(2×1) oxygen-covered Mo(110) surface at half-monolayer coverage in threefold sites, reaction NH3 → NH2* + H* (dissociative adsorption), periodic surface cell, 1.12 nm² by r2SCAN+rVV10 => Bader charge of reacting Mo (TS) 0.77 e, Bader charge of reacting O (TS) -1.19 e, Bader charge of reacting N (TS) -1.27 e, Bader charge of reacting H (TS) 0.58 e